LDA run on Al3N2P (space group P3m1) finished: ΔHf = -1.16 eV atom⁻¹
PBE+U run on Mn2SbPO6 (space group Cmcm) finished: ΔHf = -2.31 eV atom⁻¹